DFT results

* GeSi<sub>3</sub> in P2/m, No. 10, -0.5% biaxial strain in the (010) plane: r2SCAN lowest zone-center optical phonon frequency (negative if imaginary) 83.13 cm^-1
* MgLiKS<sub>2</sub> in I-4m2, No. 119: PBEsol lowest zone-center optical phonon frequency (negative if imaginary) 62.29 cm^-1, relative permittivity ε<sub>r</sub> (electronic contribution, averaged over directions) 3.821, mean phonon thermal conductivity κ<sub>ph</sub> at a temperature of 300 K 1.941 W m⁻¹ K⁻¹, phonon thermal conductivity perpendicular to the c-axis at 300 K 2.488 W m⁻¹ K⁻¹, c-axis lattice thermal conductivity at 300 K 0.847 W m⁻¹ K⁻¹, average κ<sub>L</sub> at 300 K (isotopically pure) 1.993 W m⁻¹ K⁻¹
* AlGaBeSe<sub>4</sub> in I-4, No. 82: r2SCAN+D3(BJ) lowest zone-center optical phonon frequency (negative if imaginary) 97.83 cm^-1, relative permittivity ε<sub>r</sub> (electronic contribution, averaged over directions) 6.132, zero-frequency electronic refractive index (directional average) 2.476
* Zn<sub>3</sub>CdMg<sub>2</sub>O<sub>6</sub> in P3m1, No. 156, +0.8% biaxial strain in the (10-10) plane: r2SCAN lowest zone-center optical phonon frequency (negative if imaginary) 61.22 cm^-1, relative permittivity ε<sub>r</sub> (electronic contribution, averaged over directions) 4.282, zero-frequency electronic refractive index (directional average) 2.069